compound & case & method & remark & ⁶⁷Zn NMR quadrupolar coupling parameter C_Q [MHz] & electric-field-gradient (EFG) asymmetry η \\
\hline
amorphous InGaZnO₄ & Zn atom (bonded to 4 O; 3.85 Å from the defect) at an O vacancy holding two H (charge 0; as two H on metals; the missing O was bonded to 2 In, 1 Ga and 1 Zn; nearest metals In at 2.1 Å, Zn at 2.2 Å, Ga at 2.3 Å, In at 2.6 Å and Zn at 3.0 Å) & r²SCAN & such values missed their lab check; a learned potential made the glass; the sign means little, as η is near 1 & -21.9 & 0.94 \\